With ωB97M-V/C-PCM//B3LYP-D4, we obtain for the breaking of the silicon-silicon bond in SiF3-SiH(SiH3)2 (a molecular model of silicon) by the OH⁻ ion in water (3 further explicit waters, etchant at 1 mol/L, associative path) (remark: this method missed its lab check; no saddle was found, so a constrained structure stands in for it) a free energy of TS1 (Si–O formation with H transfer) relative to the isolated reactants at 25 °C of 35.6 kJ/mol.

With HSE06 hybrid DFT, we obtain for a nearest-neighbor Zn_{Cu}–Na_{Cu} pair in Cu2O [Pn-3m, cubic] (in its lowest form at each charge) (remark: the supercell may bias an open shell's anisotropy; not checked against measurements) a lowest eigenvalue of the elastic dipole tensor in charge state 0 (positive for lattice expansion) of 6.0 eV, a second-largest principal component of the elastic dipole tensor for charge state 0 (positive if the defect expands the lattice) of 6.2 eV and a largest eigenvalue of the defect force-dipole tensor at charge 0 (positive when the defect expands the lattice) of 7.5 eV.

With r2SCAN+rVV10, we obtain for an F atom (bonded to B, and to Hf of the surface; one of 2 alike) of intact adsorbed BF3 on clean m-HfO2(-111) (coverage 0.76 per nm²) a length of the F–B bond of 1.47 Å, a d(F–Hf_surf) of 2.30 Å and a height z (z = 0 at the top heavy atom of the adsorbate-free surface) of 1.2 Å.

With DFT (PBEsol), we obtain for the band of the symmetric Si-N stretch of NH bonded to two Si (mixed with the rock of SiH3 bonded to N; skeletal bend at SiH3 bonded to N; one mode per cell) at the reacting site after the step N-H* + SiH3(NiPr2) → N-SiH3* + HNiPr2 on β-Si3N4(0001) functionalized with NH2 at 6.0/nm² and NH at 6.0/nm² (1.5 nm² cell) (remark: not checked against measurements; the product may have lower forms; rough, from few k-points) an IR intensity per cell summed over both in-plane directions of 140 km/mol.

Calculations on the reaction Rh(cod)(Cp)* → Rh(cyclo[CH2CH2CHCHCH2CHCHCH])(Cp)* + H* on Rh(211) precovered with 7.9 O per nm² (1.78 nm² cell, cod: 1,5-cyclooctadiene) with r2SCAN+rVV10//rev-vdW-DF2 (remark: the same calculation in rev-vdW-DF2 missed its lab check on clean surfaces' barriers; the barrier may be too high, as the path starts above the reactants' lowest state; the layer rearranges into a higher form than its reference, and a lower one may exist; the slab's lower magnetic state isn't used) yield an ETS − E(gas-phase reactant) of -0.69 eV and a TS energy shift, covered minus clean surface, gas-referenced of 2.64 eV.

Calculations on sulfur at the coincidence-lattice interface between the (001) faces of W and TiN (one solute atom per 0.80 nm², matched at 8:9 surface cells, rotated by 45°, TiN strained by -0.2% and -0.2%) with DFT (PBEsol) (remark: the same calculation in r2SCAN missed its lab check; an idealized interface, with no sites tried inside the TiN) yield a Rice-Wang embrittlement energy per solute atom, signed negative for embrittlers and positive for cohesion enhancers, solute ending up on the W fracture surface of -2.60 eV.

Calculations on a nearest-neighbor Sr_{Zr}–C_{O} pair in baddeleyite (ZrO2) (charge -1, spin 1/2, on the O site with 3 Zr at a mean 2.09 Å, about C1 symmetry, nucleus: Zr with 7 O at 2.05 to 2.27 Å, 3.13 Å from the atom with the most spin) with HSE06 hybrid DFT yield a spin-up minus spin-down electron count in the atom's Voronoi cell of 0.012 electrons, a PAW-sphere s spin population of the atom of 0.003 electrons, a site-projected net spin of p character (PAW sphere) of 0.001 electrons and a d-orbital spin population in the atom's PAW sphere of 0.008 electrons.

Calculations on the Ir_{In} defect in zinc-blende InP [F-43m, cubic] (in its lowest form at each charge) with HSE06 hybrid DFT (remark: the spin is unsure) yield a principal value of the isotropic elastic dipole tensor, P, for q = -1 and EF = E_VBM (positive = expansive) of -6.6 eV.